Simulation summary

Compound	Symmetry	Theory	Remark	Heat of formation [eV per atom]
IrPt2Pd	P4/mmm	PET-OMat-S (machine-learned potential)	-	0.0
ZnMn₂Sc₃	P4/mmm, #123	LDA	-	0.0
AlInZn₃S₆	R3m, #160	r2SCAN+D3(BJ)-ATM	-	-0.9
Pd₃TeSe₅	P3m1, #156	r²SCAN	doubtful: it includes the strain energy of another functional's geometry	-0.3